Calculated properties

Q: What does GGA-PBEsol give for a (110)-oriented PdSn2 surface (Fm-3m, no. 225)?
A: The work function is 4.44 eV.

Task: estimate the r2SCAN+rVV10 result for Sc2Se2S (Fddd, no. 70).
Answer: calculated least direct gap 1.03 eV

Q: What does r²SCAN give for Nb2AuC (Cmcm)?
A: The density is 11.17 g/cm³, the energy above competing phases is -42 meV/atom, the cohesive energy is 6.49 eV/atom and the states at Fermi level is 0.49 per eV per atom.

Task: estimate the r²SCAN result for Sc6Co8Ni8Si7 (Fm-3m, no. 225).
Answer: volume 12.7 Å³/atom

Task: estimate the r²SCAN result for In8Ga6AlMoF32 (P-1) (remark: the magnetic order is undecided).
Answer: net moment 0.06 μB/atom

Task: estimate the r²SCAN result for a (105)-oriented Zr2N surface (I41/amd, no. 141).
Answer: surface energy 2.25 J/m2

Q: What does RPBE give for the (010) surface of Ni6Ge3Sb (Amm2)?
A: The adsorption energy of H by RPBE is -0.25 eV, the adsorption energy of S by RPBE is -0.86 eV and the adsorption energy of H less that of S by RPBE is 0.62 eV.

Q: What does r²SCAN give for a (0001)-oriented Ti3Tl2B4 surface (R-3m, no. 166)?
A: The surface energy is 0.40 J/m2.

Q: What does r²SCAN give for NbRh4Zn2Ga (P4/mmm, no. 123)?
A: The density is 10.49 g/cm³, the cohesive energy is 4.90 eV/atom and the states at Fermi level is 0.243 per eV per atom.

Task: estimate the GGA-PBEsol result for Sc3SbTe (Pnma).
Answer: density 5.46 g/cm³, energy above competing phases 79 meV/atom and states at Fermi level 1.00 per eV per atom

Q: What does r²SCAN give for CaPdIn2 (Cmcm)?
A: The volume is 22.7 Å³/atom.

Task: estimate the HSE result for Mg10Ni5Sc4O21 (C2/m, no. 12).
Answer: energy of formation -2.67 eV/atom

Q: What does r2SCAN+rVV10 give for a (20-1)-oriented Cs2SbOF5 surface (Cm, no. 8)?
A: The surface energy is 0.25 J/m2.

Q: What does r²SCAN give for SrIn2As2 (P63/mmc, no. 194)?
A: The density is 5.44 g/cm³, the energy above competing phases is -62 meV/atom and the cohesive energy is 3.27 eV/atom.

Q: What does r²SCAN give for Cu4S3 (P-3m1, no. 164) (NSP calculation)?
A: The energy of formation is -0.25 eV/atom.

Q: What does r²SCAN give for Sr3Ni2In3 (C2/m, no. 12)?
A: The shear modulus is 20 GPa and the Young's modulus is 52 GPa.

Task: estimate the r2SCAN+U result for Cu2SiO4 (I41/amd, no. 141).
Answer: bulk modulus 115 GPa

Task: estimate the r2SCAN with the RPA's correction result for the point defect V_N^0 in Hf2CN (R-3m, no. 166).
Answer: energy of a vacancy of N with the RPA's correction 3.52 eV

Q: What does GGA-PBEsol give for Ag5Cd3Al4 (P-6m2, no. 187)?
A: The net moment is 0.00 μB/atom.

Q: What does r²SCAN give for LaY4Pd14 (P-1, no. 2)?
A: The energy of formation is -0.84 eV/atom.

Task: estimate the r²SCAN result for the (100) surface of Nb5VO15 (Cc).
Answer: surface energy 0.54 J/m2

Q: What does r²SCAN give for NbMnCo2 (Imm2, no. 44)?
A: The net moment is 1.45 μB/atom.

Task: estimate the an estimate of Ce³⁺'s light (r2SCAN+U ΔSCF and a learned potential's force constants) result for Rb3Sr2NbO6 (C2/m).
Answer: estimated Stokes shift of Ce³⁺ 0.39 eV and estimated width of each of Ce³⁺'s two emission bands at 300 K 263 meV

Q: What does r2SCAN+rVV10 give for a (11-21)-oriented TlInTeO6 surface (P321, no. 150) (remark: may be polar)?
A: The surface energy is 1.32 J/m2.

Q: What does r²SCAN give for FeSi64 (P-43m)?
A: The volume is 19.9 Å³/atom.

Task: estimate the r2SCAN+rVV10 result for Cs2SnSeS2 (C2/m).
Answer: calculated least direct gap 2.55 eV

Q: What does r2SCAN+rVV10 give for Nb2WMo2O14 (Cm, no. 8)?
A: The energy of formation is -2.42 eV/atom.

Q: What does r²SCAN give for CsLa2AgSe4 (Cmcm)?
A: The density is 5.45 g/cm³, the energy above competing phases is -8 meV/atom and the cohesive energy is 4.52 eV/atom.

Task: estimate the HSE result for Zn11I2O18 (P-3, no. 147).
Answer: calculated band gap 2.31 eV

Q: What does HSE give for MnCo7As23S (P1, no. 1)?
A: The calculated band gap is 0.07 eV.

Task: estimate the HSE result for K2MgTiO4 (I-4).
Answer: energy of formation -2.56 eV/atom

Q: What does r²SCAN give for MnFeCo2 (P4/mmm, no. 123)?
A: The calculated band gap is 0.00 eV.